Computed values

When the (C(N)–S(N)) defect complex in wurtzite AlN (charge +1, spin 1/2, about Cs symmetry, nucleus: S with 4 Al at 2.21 to 2.30 Å, part of the defect, 2.96 Å from the atom with the most spin) is calculated with PBEsol on HSE06 geometries, the quadrupole coupling eQVzz/h of ³³S is -4.90 MHz and the net spin on the atom (in its Voronoi cell) is 0.085 electrons. When the (S(O)–Vac(Ga)) defect complex in monoclinic Ga2O3 (charge 0, spin 1/2, on the Ga site with 4 O at a mean 1.84 Å and the O site with 3 Ga at a mean 1.87 Å, about C1 symmetry, nucleus: S with 1 O at 1.60 Å and 1 Ga at 2.30 Å, part of the defect and with the most spin) is calculated with hybrid DFT (HSE06) (remark: a lower, rearranged state exists; the sign means little, as η is near 1), the quadrupole coupling eQVzz/h of ³³S is -34.8 MHz and the field-gradient asymmetry η is 0.98. When the (Ca(Hf)–S(O)) defect complex in monoclinic HfO2 (P21/c, no. 14) (charge -1, spin 1/2, on the O site with 3 Hf at a mean 2.08 Å, about C1 symmetry, nucleus: S with 2 O at 2.35 to 2.57 Å, 3 Hf at 2.43 to 2.75 Å and 1 Ca at 2.90 Å, part of the defect and with the most spin) is calculated with r2SCAN on HSE06 geometries (remark: this charge is never the stable one), the quadrupole coupling eQVzz/h of ³³S is -29.5 MHz and the net spin on the atom (in its Voronoi cell) is 0.565 electrons. We ran DD-PBE0 on HSE06 geometries on the (Ga(As)–S(As)) defect complex in zincblende GaAs (F-43m, no. 216) (charge 0, spin 1/2, about C1 symmetry, nucleus: S with 4 Ga at 2.43 to 2.52 Å, part of the defect, 4.06 Å from the atom with the most spin) (remark: sensitive to the k-mesh) and found that its quadrupole coupling eQVzz/h of ³³S is 4.76 MHz and its net spin on the atom (in its Voronoi cell) is 0.000 electrons. When the S(O) defect in quartz-type GeO2 (charge +1, spin 1/2, about C1 symmetry, nucleus: S with 2 Ge at 2.26 to 2.28 Å, part of the defect and with the most spin) is calculated with DD-PBE0 on HSE06 geometries (remark: a lower, rearranged state exists), the quadrupole coupling eQVzz/h of ³³S is -29.8 MHz and the net spin on the atom (in its Voronoi cell) is 0.860 electrons. When the (S(C)–S(C)) defect complex in cubic diamond (C) (charge +1, spin 1/2, about C2h symmetry, nucleus: S with 3 C at 1.67 to 1.73 Å and 1 S at 1.70 Å, part of the defect and with the most spin, mean of 2 alike) is calculated with r2SCAN on HSE06 geometries, the quadrupole coupling eQVzz/h of ³³S is 11.1 MHz and the net spin on the atom (in its Voronoi cell) is 0.208 electrons. We ran hybrid DFT (HSE06) on the (Ga(Si)–S(C)) defect complex in 4H-SiC (4H polytype, charge 0, spin 1/2, on the hexagonal site of C and the hexagonal site of Si, about C1 symmetry, nucleus: S with 3 Si at 2.16 to 2.19 Å and 1 Ga at 2.28 Å, part of the defect, 2.19 Å from the atom with the most spin) (remark: may not be the lowest state of this charge; the cell is far too small for this state; sensitive to the k-mesh) and found that its quadrupole coupling eQVzz/h of ³³S is 6.48 MHz, its field-gradient asymmetry η is 0.35, its net spin on the atom (in its Voronoi cell) is 0.025 electrons, its net s spin on the atom (in its PAW sphere) is 0.011 electrons, its net p spin on the atom (in its PAW sphere) is 0.004 electrons and its net d spin on the atom (in its PAW sphere) is 0.003 electrons.